DFT results

- Sn$_3$O$_4$F$_4$ (P-4m2, tetragonal): r2SCAN+rVV10 net spin moment 0.00 μB per atom